Calculated properties

## ordered Ga₂S₂Te₀.₅Se₀.₅ [Imm2]
DFT (LDA) results
cell volume per atom: 24 Å^3/atom

## MgTaRh2 [I4/mmm]
DFT-PBEsol results
elastic-constant Debye temperature T_D: 357.0 K

## AuTi₂C MAX phase
HISS results
density of states within about 0.2 eV of the Fermi energy: 0.476 states/eV per atom

## PtRu [P4/mmm]
vdW-DF-cx results
density of states within about 0.2 eV of the Fermi energy: 1.399 states/eV per atom
average Fermi velocity: 4.862 10⁵ m/s

## Rb3K2I5 [Immm]
DFT-PBEsol results
cell volume per atom: 45 Å^3/atom

## CaSF [C2/m]
DFT-PBEsol results
remark: doubtful: it relaxed to a cell whose proportions differ from the given one's by over 8%; without LO-TO splitting
highest phonon wavenumber at q = 0 (without LO–TO splitting): 516 cm^-1

## ZnNiLu₂ [Amm2]
HISS results
lowest zone-center optical phonon frequency (negative if imaginary): 71.69 cm^-1

## Zr6C [P-31m]
DFT-PBEsol results
elastic-constant Debye temperature T_D: 330.4 K

## TaV2C [P63/mmc]
OFR2 results
remark: doubtful: it includes the strain energy of another functional's geometry
ΔE_f: -0.3 eV/atom

## Ru₂LaAgGe₂ [P4mm]
DFT-r2SCAN results
density of states within about 0.2 eV of the Fermi energy: 0.280 states/eV per atom
unscreened plasma energy averaged over polarisation directions: 2.108 eV
Drude ħω_p (ab-plane component): 2.408 eV
ω_p ∥ c: 1.319 eV
direction-averaged ρλ: 37.51 10⁻¹⁶ Ω m²
basal-plane ρλ: 29.34 10⁻¹⁶ Ω m²

## FeFrF₆ [R3̄]
DFT-r2SCAN results
maximum spin magnetic moment on a single atom: 2.410 μ_B

## MoHf₂Si₆ [C222]
DFT-HSE06 results
calculated bandgap: 0.0 eV

## CoIrGeSi [Pmn2₁], on the lattice of IrPdGeSi
r2SCAN+rVV10 results
density of states within about 0.2 eV of the Fermi energy: 0.738 states/eV per atom

## Zn₅MgS₄Te₂ [Cm]
PET-MAD-S 1.6 (machine-learned potential) results
ΔE_f: -0.9 eV/atom

## Al₂GaP₂As [I4̄m2], +4.5% uniaxial strain along [110], other dimensions held
LDA (VWN) results
calculated minimum direct band gap: 1.332 eV

## Zn₂NH [R3̄m]
PET-OMAD-S (machine-learned potential) results
ΔE_f: 0.3 eV/atom